r2SCAN meta-GGA predicts that a Ga atom (bonded to 4 O; 3.74 Å from the defect) at interstitial H (charge -1; as a hydroxyl; nearest metals Zn at 2.6 Å, In at 2.7 Å, Ga at 3.4 Å, Ga at 3.5 Å and Zn at 3.6 Å) in low-density a-InGaZnO4 (ρ = 5.24 g/cm³) (remark: not checked against measurements; a learned potential made the glass; metals trap two of the electrons, and in HSE06 such forms are almost never as stable as charge +1; includes a lasting rearrangement of the glass; without the cell's charged background, about 0.2 eV higher per unit of positive charge; with the core hole its sign may differ) has an initial-state gallium 1s core-electron binding energy minus its mean value in the film without defects of -0.27 eV and a change in the atom's initial-state Ga 1s binding energy on introducing the defect of 0.09 eV.

G0W0@ωB97X-D3(BJ)//ωB97X-D3(BJ) predicts that gaseous SOF (name: fluorooxosulfur) (remark: not checked against measurements) has a binding energy of occupied level 7 counted down from the HOMO, degenerate levels counted once of 15.4 eV, a binding energy of occupied level 8 counted down from the HOMO, degenerate levels counted once of 17.2 eV, a binding energy of occupied level 9 counted down from the HOMO, degenerate levels counted once of 17.6 eV, a binding energy of occupied level 10 counted down from the HOMO, degenerate levels counted once of 17.9 eV, a binding energy of occupied level 11 counted down from the HOMO, degenerate levels counted once of 18.3 eV and a binding energy of occupied level 12 counted down from the HOMO, degenerate levels counted once of 22.3 eV.